Simulation summary

* Sr6FeRu2O12 (C2/m): r²SCAN+U Fe 3d PDOS per atom integrated over occupied states 5.7, barycentre of the filled part of the Fe 3d band referenced to the Fermi energy -6.75 eV, Ru 4d PDOS per atom integrated over occupied states 5.7, barycentre of the filled part of the Ru 4d band referenced to the Fermi energy -4.82 eV, O 2p PDOS per atom integrated over occupied states 5.2, barycentre of the filled part of the O 2p band referenced to the Fermi energy -3.78 eV
* Ti3MnLi4S8 (R-3m, no. 166): r²SCAN mean Bader effective charge Q_B of Li 0.90 e, mean Bader effective charge Q_B of Mn 1.29 e, mean Bader effective charge Q_B of Ti 1.79 e, mean Bader effective charge Q_B of S -1.29 e
* Sn3NiCu2S8 (R-3m, no. 166): r²SCAN abs(m_spin) on Ni (SOC) 1.41 Bohr magnetons
* SnIrMgCa (Cmc21, no. 36): r²SCAN main component V_zz of the EFG tensor at Ca -3.73 ×10²¹ V/m², Ca quadrupolar asymmetry parameter η_Q 0.92, absolute value of the nuclear quadrupole coupling constant of calcium 3.68 MHz, highest Ca NQR frequency 0.716 MHz, main component V_zz of the EFG tensor at Mg 1.62 ×10²¹ V/m², Mg quadrupolar asymmetry parameter η_Q 0.05
* Cu4HfSc2Si4 (Immm, no. 71): r²SCAN stiffness coefficient c11 259 GPa, stiffness coefficient c12 91.3 GPa, stiffness coefficient c13 67.2 GPa, stiffness coefficient c22 249 GPa, stiffness coefficient c23 81.2 GPa, stiffness coefficient c33 278 GPa
* GaY4N3 (P63/mmc, no. 194): r²SCAN electronic DOS at the Fermi energy 0.22 per eV per atom
* YCoRh2B (P4/mmm): r²SCAN absorption cross section per unit volume of a small sphere in water from 400 to 700 nm 13 μm²/μm³, absorption cross section per unit volume of a small sphere in water from 700 to 1350 nm 3.0 μm²/μm³
* SnSr3Se4 (P4/mmm, no. 123): r²SCAN+rVV10 basal-plane hole effective mass 0.11 m_e, c-axis hole effective mass 28 m_e